Simulation summary

[hybrid DFT (HSE06)] tetragonal Mg4AgCu in I422, no. 97, (100) facet, 16.2 Å thick: theoretical energy gap = 0.00 eV
[PBEsol+DMFT] RhCo3Ni2 in Pm: long-time d-shell moment in the paramagnet (maximum over sites) = 1.134 Bohr magnetons, max. instantaneous d moment = 1.722 Bohr magnetons, quasiparticle mass enhancement = 2.440
[optB88-vdW] orthorhombic Mg2Y3Au3Zn in Amm2, no. 38, (010) facet, 19.5 Å thick: DOS within ~0.2 eV of EF = 0.828 states/eV per atom
[DFT (r2SCAN)] monoclinic Ti3Mo5 in C2/m, no. 12: volume per atom = 15.7 Å^3/atom